Computed values

compound & symmetry & functional & remark & mixing enthalpy with respect to R$\bar{3}$ ScBr$_{3}$ and R$\bar{3}$ ScCl$_{3}$ [meV/atom] \\
\hline
ScBrCl2 & P1 & vdW-DF-cx & doubtful: it includes the strain energy of another functional's geometry & 2.779 \\
Sc2BrCl5 & P1 & r2SCAN & doubtful: it includes the strain energy of another functional's geometry & 1.462 \\